Computed values

compound; system; method; remark; result
O interstitial close to the Si(110)/SiO2 interface; 1.7 Å into the Si from interface 1, bonded to 2 Si at charge 0 and to 2 Si at charge -2, EF at the Si VBM, vs. O2 molecules; HSE06 hybrid DFT; "one site in one model; its rebonding leaves an atom further out short of a bond; its depth differs with its charge; not checked against measurements"; "E_f (q = -1) 0.70 eV; E_f (q = -2) 1.65 eV"
C on Hf's site near the interface of monoclinic HfO2(001) on amorphous SiO2; 0.4 Å into the monoclinic HfO2 from interface 2, at a site bonded to 7 O, Fermi level at the VBM of monoclinic HfO2, against graphite and hcp Hf; HISS; "one site in one model; includes a wider rearrangement of the stack; its depth differs with its charge; a hybrid's energy for a metal is a doubtful reference; not checked against measurements"; E_f (q = -2) 18.61 eV
In replacing P near the interface of Al2O3 on In-terminated InP(001); 7.8 Å into the InP from interface 2, the lower cation-terminated (001) face of InP against Al2O3, at a site bonded to 4 In, Fermi level at the VBM of InP, against tetragonal In and black P; HSE06 hybrid DFT; "one site in one model; includes a wider rearrangement of the stack; a hybrid's energy for a metal is a doubtful reference; not checked against measurements"; E_f (q = +3) 1.94 eV
vacant Si site near the boundary between HfSiO4 and a Si(001) substrate; HfSiO4 on the upper Si(001) face, interface 1, 8.6 Å into the Si, site with 4 Si bonds, EF = E_VBM(Si), μ from Si; HISS; "one site in one model; the defect moves or rebonds away from this site; not converged with the cell's size; not checked against measurements"; E_f (q = -1) 5.51 eV
CH3C(CH3)NC(CH3)N* on Al/Ni-terminated NiAl(110) precovered with 12.8 Al*/nm²; slab cell with a surface area of 0.94 nm²; rev-vdW-DF2; this method missed its lab check on clean surfaces; "energy of formation from CH4(g), NH3(g) and H2(g) 3.80 eV; coverage-induced change in adsorption energy from the clean surface (positive if weaker) -0.60 eV"
SiHCl2 adsorbed on Si-terminated tetragonal MoSi2(112) precovered with 3.6 (Cp) per nm²; slab cell with a surface area of 1.65 nm²; RPBE//rev-vdW-DF2; "the same calculation in rev-vdW-DF2 missed its lab check on clean surfaces; the layer rearranges into a higher form than its reference, and a lower one may exist; the search may have missed a lower arrangement of the layer"; energy of formation from HCl(g), SiH4(g) and H2(g) -0.25 eV
single H trapped at an O vacancy in amorphous In–Si–O with an In:Si cation ratio of 14:1; mean over sites, Fermi level at the conduction band minimum, against ½O2 and ½H2; r2SCAN meta-GGA; "a learned potential made the glass; not checked against measurements; some of its traps are shallow in r2SCAN, and may ionise in a larger cell; at some sites another trap is over 1 eV lower"; E_f (q = -1) 5.30 eV
vacant O site in amorphous In–W oxide (In:W = 14:1); mean of 3 O sites each with 1 In nearest neighbours, EF = E_CBM, ½O2 reference; HSE06 hybrid DFT; "a learned potential made the glass; not checked against measurements; single trapped electrons weren't searched, and may be lower in hybrids"; E_f (q = +2) 1.89 eV
atomic Al adsorbed on Al-terminated RuAl(100) precovered with 14.9 Al per nm²; 1.61 nm² cell; r2SCAN+rVV10//rev-vdW-DF2; "the same calculation in rev-vdW-DF2 missed its lab check on clean surfaces; the layer is metastable"; E_form relative to bulk Al -0.01 eV
CHOH adsorbed on the (111) surface of Rh precovered with 2.5 Me-amd per nm²; 1.57 nm² cell, Me-amd: N,N'-dimethylacetamidinate; optB88-vdW//rev-vdW-DF2; the same calculation in rev-vdW-DF2 missed its lab check on clean surfaces; energy of formation from CH4(g), H2O(g) and H2(g) 1.08 eV
EtCp-covered Ir(211) surface (1.6 ligands/nm²) with one O adatom added; slab cell with a surface area of 1.82 nm²; optB88-vdW//rev-vdW-DF2; the same calculation in rev-vdW-DF2 missed its lab check on clean surfaces; formation energy relative to H2O(g) and H2(g) -0.32 eV
CH2CCC adsorbed on Co/Si-terminated CoSi2(110); -; rev-vdW-DF2; this method missed its lab check; formation energy relative to CH4(g) and H2(g) 5.47 eV
an N vacancy near the interface of Si3N4 on the polar faces of Al0.25Ga0.75N; 1.4 Å into the Al0.25Ga0.75N from interface 1, the metal face, (0001), of Al0.25Ga0.75N against Si3N4, at a site bonded to 4 Ga, Fermi level at the VBM of Al0.25Ga0.75N, against N2 molecules; HISS; "one site in one model; not checked against measurements"; "E_f (q = +3) -1.60 eV; E_f (q = +2) -0.42 eV; E_f (q = +1) 0.57 eV; E_f (q = 0) 4.38 eV; E_f (q = -1) 8.40 eV"
SiH3SiH2 on Mo3Si(110) with Si termination and an I precoverage of 5.9 per nm²; slab cell with a surface area of 1.35 nm²; optB88-vdW//rev-vdW-DF2; the same calculation in rev-vdW-DF2 missed its lab check on clean surfaces; formation energy relative to SiH4(g) and H2(g) 0.14 eV
AlI4 adsorbed on Al-terminated D023-ZrAl3(110); -; r2SCAN+rVV10//rev-vdW-DF2; "the same calculation in rev-vdW-DF2 missed its lab check; some starts fell apart, so it may be short-lived"; formation energy E_f with respect to solid aluminum and gaseous HI and H2 -6.17 eV
atomic N adsorbed on Mo(110) precovered with 2.3 (Cp) per nm²; 1.75 nm² cell; r2SCAN+rVV10//rev-vdW-DF2; the same calculation in rev-vdW-DF2 missed its lab check on clean surfaces; formation energy relative to NH3(g) and H2(g) -1.12 eV
V_Ga near the interface of pseudomorphic Al0.5Ga0.5N on GaN(0001); 4.1 Å into the Al0.5Ga0.5N from interface 1, the Ga face, (0001), of GaN against Al0.5Ga0.5N, at a site bonded to 4 N, Fermi level at the VBM of GaN, against α-Ga; HSE06 hybrid DFT; "one site in one model; the defect moves or rebonds away from this site; a hybrid's energy for a metal is a doubtful reference; not checked against measurements"; "E_f (q = +3) 5.78 eV; E_f (q = +2) 6.80 eV"
AlCl2 adsorbed on Al/Ir-terminated IrAl(110) precovered with 11.7 F per nm²; 1.02 nm² cell; optB88-vdW//rev-vdW-DF2; "the same calculation in rev-vdW-DF2 missed its lab check on clean surfaces; the surface itself rearranges; an adsorbed state may be short-lived; the layer has a lower arrangement that the search missed; may include a further rebuilding of the surface"; formation energy E_f with respect to solid aluminum and gaseous HCl and H2 -5.15 eV
cyclo[CH2CHCHCHCHCH] adsorbed on Ru(0001) precovered with 3.9 CO per nm²; slab cell with a surface area of 1.02 nm²; rev-vdW-DF2; this method missed its lab check on clean surfaces; "formation energy relative to CH4(g) and H2(g) 3.82 eV; coverage-induced change in adsorption energy from the clean surface (positive if weaker) -0.10 eV"
amorphous In2O3 containing an Cl_i defect; where the charge -1 state is a chloride ion with Cl bound to one In at 2.48 Å and another at 2.82 Å, Fermi energy at the conduction band edge, relative to half a Cl2 molecule; HSE06 hybrid DFT; "a learned potential made the glass; not checked against measurements; one site in one model"; E_f (q = -1) -1.06 eV
CH2C(O)CHC(ads) on Ni2Al3(10-11) with Al termination; -; rev-vdW-DF2; this method missed its lab check; energy of formation from CH4(g), H2O(g) and H2(g) 2.59 eV
interstitial H near the interface of amorphous La2O3 on amorphous HfO2; 1.2 Å into the amorphous La2O3 from interface 1, bonded to 1 O at charge +1, bonded to 3 La at charge -1, Fermi level at the VBM of amorphous La2O3, against H2 molecules; HSE06 hybrid DFT; "one site in one model; includes a wider rearrangement of the stack; the H stays a proton, with its electrons on the stack's own atoms; not converged with the cell's size; not checked against measurements"; E_f (q = 0) 0.92 eV
SiH3SiH2SiH2 on NiSi2(111) with Si termination and an Ni precoverage of 15.6 per nm²; slab cell with a surface area of 1.15 nm²; optB88-vdW//rev-vdW-DF2; "the same calculation in rev-vdW-DF2 missed its lab check on clean surfaces; an adsorbate has partly split; an adsorbed state may be short-lived"; formation energy relative to SiH4(g) and H2(g) -3.17 eV
HfCpCl2 adsorbed on Hf/N-terminated HfN(100); -; r2SCAN+rVV10//rev-vdW-DF2; the same calculation in rev-vdW-DF2 missed its lab check; reaction energy to form it from solid hafnium and gaseous CH4, HCl and H2 -0.53 eV
N-vacancy defect near the interface between Si3N4 and Si(111); in a-Si3N4 5.4 Å from interface 1, at a site bound to 3 Si, Fermi energy at the Si valence-band edge, against the isolated N2 molecule; HISS; "one site in one model; not checked against measurements"; "E_f (q = +1) 2.91 eV; E_f (q = 0) 4.37 eV"
amorphous gallium zinc oxide (1:2 Ga:Zn) with one O replaced by Cl; mean over sites, Fermi level at the conduction band minimum, against ½Cl2 and ½O2; HSE06 (relaxed in HSE06); "a learned potential made the glass; not checked against measurements; some of its traps are shallow in r2SCAN, and may ionise in a larger cell"; E_f (q = -1) 2.65 eV
interstitial germanium close to the interface of a HfO2/SiO2 bilayer on (001)-oriented Si0.75Ge0.25 biaxially strained to the Si lattice constant; 7.0 Å into the Si0.75Ge0.25 from interface 4, the lower (001) face of Si0.75Ge0.25 against SiO2, bonded to 2 Ge + 4 Si at charge +2, bonded to 3 Si at charge -2, Fermi level at the VBM of Si0.75Ge0.25, against Ge; HISS; "one site in one model; not checked against measurements"; "E_f (q = +2) 3.43 eV; E_f (q = +1) 4.07 eV; E_f (q = 0) 4.29 eV; E_f (q = -1) 5.46 eV"
Al/Cu-terminated η2-CuAl(001) (axes b < c < a) with adsorbed cyclo[CH2CH2CH2CH2CH2CH2CH2CH]; -; rev-vdW-DF2; this method missed its lab check; formation energy relative to CH4(g) and H2(g) 5.11 eV
Al_Ga near the interface of pseudomorphic Al0.25Ga0.75N on GaN(0001); 3.6 Å into the GaN from interface 1, the Ga face, (0001), of GaN against Al0.25Ga0.75N, at a site bonded to 4 N, Fermi level at the VBM of GaN, against fcc Al and α-Ga; HSE06 hybrid DFT; "one site in one model; a hybrid's energy for a metal is a doubtful reference; not checked against measurements"; E_f (q = 0) -1.86 eV
Al on Si's site near the interface of pseudomorphic Si0.75Ge0.25 on Si(001); 2.0 Å into the Si from interface 1, at a site bonded to 4 Si, Fermi level at the VBM of Si0.75Ge0.25, against fcc Al and Si; r2SCAN meta-GGA; "one site in one model; not checked against measurements"; E_f (q = -1) 0.85 eV
Al(N(CH3)2)(acac) adsorbed on Al/Cu-terminated θ-CuAl2(101); acac: acetylacetonate; rev-vdW-DF2; this method missed its lab check; formation energy relative to Al(s), CH4(g), H2O(g), NH3(g) and H2(g) 3.49 eV
a W vacancy near the interface of amorphous HfO2 on monolayer WSe2; 3.2 Å into the monolayer WSe2 from interface 1, at a site bonded to 6 Se, Fermi level at the VBM of monolayer WSe2, against bcc W; HSE06+D3(BJ); "one site in one model; the carrier is trapped on other atoms nearby; not converged with the cell's size; a broken-symmetry spin state; a hybrid's energy for a metal is a doubtful reference; not checked against measurements"; E_f (q = -4) 9.09 eV